First-principles data

[PBEsol] Sc3Al2InN6 (#8): energy relative to the composition-weighted average of ScInN2 and ScAlN2 in their C2/m forms = 24.98 meV atom⁻¹, hole effective mass m_h* harmonically averaged over directions = 0.569 m_0
[optB88-vdW] Sc3AlIn2N6 (#12) (remark: doubtful: it includes the strain energy of another functional's geometry): energy relative to the composition-weighted average of ScInN2 and ScAlN2 in their C2/m forms = 47.51 meV atom⁻¹